Calculated properties

Task: estimate the r2SCAN+rVV10 result for a V_S carrying 2 extra H atoms near the amorphous Al₂O₃/single-layer MoS₂ interface (1.5 Å from interface 1 in monolayer MoS₂) (remark: one site in one model; a broken-symmetry spin state; not checked against measurements).
Answer: binding energy (positive if bound) relative to 2 separate atoms of interstitial H 1.0 Å into the amorphous Al2O3 (Fermi level at the CBM of monolayer MoS2) 0.80 eV